Simulation summary

crystal; space group; case; functional; remark; result
Cd3O2S; Cc; -; r2SCAN; -; "maximum thickness-shear electromechanical coupling coefficient k² 15.7 %; maximum e31,f of a clamped film 0.91 C/m2; largest energy harvesting figure of merit e31,f²/ε 7.6 GPa"
TeO2; C2/c; valence-band holes; r2SCAN with spin–orbit coupling; -; "thermopower S with 1e+18 carriers/cm³ at 300 K 530 uV/K; thermopower S with 1e+19 carriers/cm³ at 300 K 333 uV/K; thermopower S with 1e+20 carriers/cm³ at 300 K 153 uV/K; thermopower S with 1e+21 carriers/cm³ at 300 K 46 uV/K"
magnesium zinc selenide (MgZnSe2); Cm; valence-band holes; HSE06 with spin–orbit coupling; -; "thermopower S with 1e+18 carriers/cm³ at 600 K 643 uV/K; thermopower S with 1e+19 carriers/cm³ at 600 K 446 uV/K; thermopower S with 1e+20 carriers/cm³ at 600 K 254 uV/K; thermopower S with 1e+21 carriers/cm³ at 600 K 100 uV/K"
RhSbSe; P2_13; -; r2SCAN; -; "11 component of the elastic stiffness tensor in Voigt notation 249 GPa; 12 component of the elastic stiffness tensor in Voigt notation 59.9 GPa; 44 component of the elastic stiffness tensor in Voigt notation 64.3 GPa"
NaHoGeO4; Pnma; temp. 300 K; r2SCAN; -; "median heat-carrier MFP 36 nm; median vg (heat carriers) 2.6 km/s; median relaxation time τ of the heat carriers 13 ps"
Bi2O2(SO4); C2/c; electrons; r2SCAN with spin–orbit coupling; -; (PF/τ)_max (300 K, abs(S) ≥ 100 μV/K) 4.4 ×10¹⁰ W/(m K² s)
strontium bismuth oxide (Sr4Bi2O); I4mm; -; r2SCAN+rVV10 and r2SCAN; signs depend on the cell's orientation; "piezoelectric strain tensor component d15 0.2 pC/N; piezoelectric strain tensor component d31 -14.3 pC/N; piezoelectric strain tensor component d33 59.5 pC/N"
FrTiVF6; Imma; -; r2SCAN+U; has imaginary modes; "min. phonon freq. (imag. as negative) -66 cm-1; maximum phonon frequency 597 cm-1; highest long-wavelength LO phonon frequency ωLO 597 cm-1"